Calculated properties

At the scalar-relativistic r2SCAN level, an isolated pair of neutral K and Mo atoms (lowest electronic state found, head-on collision, by centre-of-mass energy) (remark: not checked against measurements) shows an internuclear separation at closest approach for E = 1000 eV of 0.565 Å and an internuclear separation at closest approach for E = 3000 eV of 0.3862 Å. According to HSE06 (relaxed in HSE06), N-doped amorphous In-Zn-O (one N_O, In:Zn = 2:1) (at an O site originally bonded to Zn at 1.94 Å, Zn at 2.03 Å, In at 2.19 Å, In at 2.20 Å) (remark: a learned potential made the glass; not checked against measurements, and a related check on crystals missed; the RPA puts such levels lower in energy; one site in one model; the glass itself moved as HSE06 relaxed it) has a (-1/+1) defect level below the bottom of the conduction band of 0.51 eV. At the PBEsol level, Sn-doped m-HfO<sub>2</sub> (space group P21/c), 6.25 cat.% Sn, with uncompensated O vacancies at 1.56% of O sites (stress-free, one quasi-random Hf30Sn2O63 cell) (remark: not checked against measurements) shows a min(a<sub>pc</sub>, b<sub>pc</sub>, c<sub>pc</sub>) of 5.088 Å, a middle pseudocubic lattice parameter of 5.181 Å and a maximum pseudocubic lattice parameter of 5.276 Å. At the r²SCAN level, an In atom (neighbours O at 2.10, 2.14, 2.15 and 2.18 Å; H at 1.98 Å; nearest metal Ga at 3.21 Å; 1.98 Å from the defect) at interstitial H (charge -1; as H on metal; nearest metals In at 2.0 Å, Ga at 2.1 Å, In at 2.2 Å, Ga at 2.6 Å and Ga at 3.0 Å) in non-crystalline In–Ga–Zn oxide with [In]:[Ga]:[Zn] = 2:2:1 (remark: such values missed their lab check, which had only other elements; a learned potential made the glass; usually not the lowest form at this charge) shows a QCC C_Q for In-115 of 166 MHz and a quadrupole asymmetry parameter η of 0.79.